First-principles data

Mg3WO6 [R-3], Ta_W defect (site 1 of 2), 1 in 4 / HISS / calculated widest gap near the Fermi level: 5.159 eV / calculated gap between filled and empty levels: 0.026 eV / net spin moment of the cell: 1 μB / largest spin moment on one atom: 0.110 μB
Ga5Al3N4P4 [Pm] / DFT-r2SCAN / lattice constant a: 6.072 Å / lattice constant b: 3.498 Å / lattice constant c: 11.53 Å